Simulation summary

Crystal, Symmetry, Case, Functional, Remark, Result
4H-SiC, P63mc, "interstitial C next to interstitial C, in its lowest form at each charge", hybrid DFT (HSE06), not checked against measurements, "CTL (+2/+1) referenced to the valence band edge, cell volume changed hydrostatically by -1.5% 0.309 eV; CTL (+2/+1) referenced to the valence band edge, cell volume changed hydrostatically by +1.5% 0.271 eV; ε(+2/+1) − E_VBM at -2% biaxial (001) strain 0.305 eV; ε(+2/+1) − E_VBM at +2% biaxial (001) strain 0.125 eV; (+2/+1) charge transition level above the VBM at -1% strain under uniaxial stress along [100], most favorable defect orientation 0.200 eV; (+2/+1) charge transition level above the VBM at +1% strain under uniaxial stress along [100], most favorable defect orientation 0.219 eV"
sapphire (Al₂O₃), -, "Si_Al–Y_Al center, ground-state structure at each charge state q", hybrid DFT (HSE06), not checked against measurements, "CTL (+1/-1) referenced to the valence band edge, cell volume changed hydrostatically by -1.5% 6.850 eV; CTL (+1/-1) referenced to the valence band edge, cell volume changed hydrostatically by +1.5% 6.513 eV; ε(+1/-1) − E_VBM at -2% biaxial (001) strain 6.909 eV; ε(+1/-1) − E_VBM at +2% biaxial (001) strain 6.230 eV; (+1/-1) charge transition level above the VBM at -1% strain under uniaxial stress along [100] 6.719 eV; (+1/-1) charge transition level above the VBM at +1% strain under uniaxial stress along [100] 6.601 eV"